With r2SCAN+rVV10, we obtain for TeSe2 (C2) a bulk modulus of 22 GPa.
Calculations on Ba2Zn2Sn3 (Cmcm) with DFT (r2SCAN) yield an interband ε2 (0.5 eV) of 29, an interband ε2 (0.75 eV) of 21, an interband ε2 (1 eV) of 18, an interband ε2 (1.25 eV) of 22, an interband ε2 (1.5 eV) of 27 and an interband ε2 (2 eV) of 25.
With DFT (r2SCAN), we obtain for shannonite (Pb2O(CO3)) a distance to the next valence band of 0.00 eV.
With r2SCAN+rVV10, we obtain for InSe (Pmmn) a mean Bader charge (In) of 0.85 e and a mean Bader charge (Se) of -0.85 e.
With DFT (r2SCAN), we obtain for Ca2Zn2Ga3 (C2/m) a states at the Fermi level per eV per atom of its element (Ca 3d) of 0.49, a states at the Fermi level per eV per atom of its element (Zn 3d) of 0.012, a states at the Fermi level per eV per atom of its element (Ga 4s) of 0.050 and a states at the Fermi level per eV per atom of its element (Ga 4p) of 0.42.
With DFT (r2SCAN), we obtain for Sr2Zn3Al (Fmmm) a field gradient Vzz (Al) of 1.63 ×10²¹ V/m², a field gradient's asymmetry (Al) of 0.24, a quadrupole coupling size (Al) of 5.79 MHz and a highest NQR line (Al) of 1.72 MHz.
Calculations on La2AgSbS5 (Cmc21) with DFT (r2SCAN) yield an electrons per atom (filled shells, Ag 4d) of 9.8, a band centre from the valence band top (filled shells, Ag 4d) of -4.17 eV, an electrons per atom (filled shells, La 5d) of 1.7, an electrons per atom (filled shells, La 4f) of 0.2, a band centre from the valence band top (filled shells, La 4f) of -2.18 eV and an electrons per atom (filled shells, Sb 5s) of 1.9.
With r2SCAN+rVV10, we obtain for Eu2OI2 (Ibam) a nearest neighbours (Eu–O) of 2.35 Å and a nearest neighbours (Eu–I) of 3.32 Å.